Calculated properties

- loss of one H atom from adsorbed (CH3)3CNH2 to the Mo(110) surface, leaving (CH3)3CNH* and H*, at a PF3 precoverage of 3.6 per nm², 1.12 nm² cell: harmonic transition-state theory on optB88-vdW//rev-vdW-DF2 (remark: the same calculation in rev-vdW-DF2 missed its lab check on clean surfaces' barriers; may be too fast, as any rise to the separated fragments isn't counted) log10(kf/s⁻¹) at 200 °C 4.4, log10(kf/s⁻¹) at 300 °C 5.9, log10(kf/s⁻¹) at 400 °C 6.9